Computed values

Task: estimate the HSE result for Mg4Hg2TeS5 in P1.
Answer: calculated VBM–CBM gap 2.27 eV

Task: estimate the MACE-MPA-0 (machine-learned potential) result for IrCo3Nb4 in I4/mmm.
Answer: formation enthalpy -0.17 eV per atom

Task: estimate the GGA-PBEsol result for Al3Cu4W in P4/mmm.
Answer: bulk resistivity at room temperature 17.0 micro-ohm cm

Task: estimate the HSE result for Mo3S4Se2 in Cm.
Answer: calculated VBM–CBM gap 0.00 eV

Task: estimate the HSE result for LaYGa2In2 in P-3m1.
Answer: calculated VBM–CBM gap 0.00 eV

Q: What does GGA-PBEsol give for Al3Cr in I4/mmm?
A: The electronic DOS in a window of about ±0.4 eV centered on the Fermi energy is 0.464 states/eV per atom and the largest single-site spin moment (m_max) is 1.798 Bohr magnetons.

Task: estimate the HSE result for Ir2Cu2Pt in C2/m.
Answer: formation enthalpy -0.03 eV per atom

Q: What does r2SCAN-L give for TiMo4 in R-3m?
A: The volume is 15.8 Å^3/atom.

Q: What does PET-MAD-S 1.6 (machine-learned potential) give for hcp hafnium (-1% biaxial strain parallel to (10-10))?
A: The strain energy per atom is 2.386 meV per atom and the half-trace of the in-plane stress tensor (compression negative) is -1.664 GPa.

Q: What does r²SCAN give for Ni5Ta in P-62m (remark: without LO-TO splitting)?
A: The highest Γ-point phonon frequency is 296 cm⁻¹.

Q: What does rSCAN give for Ru3Co2Al5 in P4/mmm (remark: doubtful: the k-mesh, or the interpolation on it, may be too coarse)?
A: The electronic DOS in a window of about ±0.2 eV centered on the Fermi energy is 0.585 states/eV per atom.

Q: What does PET-MAD-S 1.6 (machine-learned potential) give for CdKF2Br in P4/mmm?
A: The volume is 21.8 Å^3/atom.

Task: estimate the r²SCAN result for InAlMgSe4 in Imma.
Answer: conduction-band effective mass 0.33 m0

Q: What does PBEsol+DMFT give for NiFe2Nb in P4/mmm (pressurized to 2.5 GPa)?
A: The largest paramagnetic-state d-shell local moment at long times is 0.910 Bohr magnetons, the largest unscreened (instantaneous) d-shell local moment is 1.966 Bohr magnetons and the mass enhancement factor is 2.168.

Task: estimate the optPBE-vdW result for NiMn2Cr in Fm-3m (+1.2% biaxial strain parallel to (001)) (remark: doubtful).
Answer: volume 12.0 Å^3/atom

Task: estimate the GGA-PBEsol result for Ga3CdRh2 in Fmmm.
Answer: volume 17.6 Å^3/atom